First-principles data

Q: What does HSE06 hybrid DFT give for wz-AlN:Sr,Ge with 12.5% Sr and 12.5% Ge as percentages of all cation sites (zero stress, single Al36Sr6Ge6N48 SQS, monodomain state) (remark: the same calculation in r2SCAN+rVV10 missed its lab check)?
A: The piezoelectric tensor component d33 is 5.1 pm/V, the piezoelectric tensor component d31 is -2.2 pm/V, the piezoelectric tensor component d15 is -4.1 pm/V and the effective piezoelectric coefficient d33,f of a clamped film along c is 3.70 pm/V.

Q: What does HSE06 hybrid DFT give for cerium-doped ZrO2 in the polar Pca2_1 phase, Ce on 12.5% of cation sites (σ = 0, Zr28Ce4O64 SQS (one configuration), monodomain, direction 1 = longest axis, direction 3 = +P defined from the fluorite structure) (remark: not checked against measurements)?
A: The piezoelectric tensor component d33 is -1.9 pm/V, the piezoelectric tensor component d31 is -4.3 pm/V, the piezoelectric tensor component d32 is -2.3 pm/V, the piezoelectric tensor component d15 is -3.8 pm/V, the piezoelectric tensor component d24 is 7.8 pm/V and the effective piezoelectric coefficient d33,f of a clamped film along c is -3.84 pm/V.

Q: What does HSE06 hybrid DFT give for charge-compensated La/Gd co-doped polar orthorhombic HfO2 (Pca2_1) with La on 3.12% and Gd on 3.12% of cation sites and vacancies on 1.56% of O sites (σ = 0, Hf30LaGdO63 SQS (one configuration), monodomain, direction 1 = longest axis, direction 3 = +P defined from the fluorite structure) (remark: not checked against measurements)?
A: The piezoelectric tensor component d33 is -2.0 pm/V, the piezoelectric tensor component d31 is -3.5 pm/V, the piezoelectric tensor component d32 is -2.1 pm/V, the piezoelectric tensor component d15 is -3.7 pm/V, the piezoelectric tensor component d24 is 5.3 pm/V and the effective piezoelectric coefficient d33,f of a clamped film along c is -3.60 pm/V.

Task: estimate the HSE06 hybrid DFT result for scandium-doped wurtzite AlN (16.7% of cation sites) (zero stress, single Al40Sc8N48 SQS, monodomain state).
Answer: piezoelectric tensor component d33 10.7 pm/V, piezoelectric tensor component d31 -4.1 pm/V, piezoelectric tensor component d15 -2.5 pm/V and effective piezoelectric coefficient d33,f of a clamped film along c 7.11 pm/V

Q: What does GGA-PBEsol give for polar orthorhombic (Pca21) HfO2 with La on 12.5% of the cation sites, Ti on 6.25% of the cation sites and compensating vacancies on 3.12% of the O sites (stress-free, one quasi-random Hf26La4Ti2O62 cell, single domain, axis 1 the long one and 3 along the polarization as counted from fluorite) (remark: not checked against measurements; the polar phase is strongly distorted; uncertain, as one strain is very soft; functionals disagree widely)?
A: The piezoelectric tensor component d33 is -5.0 pm/V.

Task: estimate the GGA-PBEsol result for wz-GaN:Zn,Ta with 4.17% Zn and 2.08% Ta as percentages of all cation sites (zero stress, single Ga45Zn2TaN48 SQS, monodomain state) (remark: the same calculation in r2SCAN+rVV10 missed its lab check).
Answer: piezoelectric tensor component d33 2.9 pm/V, piezoelectric tensor component d31 -1.5 pm/V, piezoelectric tensor component d15 -3.2 pm/V and effective piezoelectric coefficient d33,f of a clamped film along c 2.15 pm/V

Q: What does HSE06 hybrid DFT give for Y/F co-substituted polar orthorhombic Hf0.5Zr0.5O2, Y at 6.25% of the cation sublattice and F at 3.12% of the anion sublattice (σ = 0, Hf15Zr15Y2O62F2 SQS (one configuration), monodomain, direction 1 = longest axis, direction 3 = +P defined from the fluorite structure) (remark: not checked against measurements)?
A: The piezoelectric tensor component d33 is -1.6 pm/V, the piezoelectric tensor component d31 is -4.0 pm/V, the piezoelectric tensor component d32 is -2.0 pm/V, the piezoelectric tensor component d15 is -3.8 pm/V, the piezoelectric tensor component d24 is 6.2 pm/V and the effective piezoelectric coefficient d33,f of a clamped film along c is -3.23 pm/V.

Q: What does GGA-PBEsol give for aluminum-doped wurtzite Ga0.75Sc0.25N (16.7% of cation sites) (zero stress, single Ga28Sc12Al8N48 SQS, monodomain state) (remark: the same calculation in r2SCAN+rVV10 missed its lab check)?
A: The piezoelectric tensor component d33 is 10.6 pm/V, the piezoelectric tensor component d31 is -4.2 pm/V, the piezoelectric tensor component d15 is -3.4 pm/V and the effective piezoelectric coefficient d33,f of a clamped film along c is 6.63 pm/V.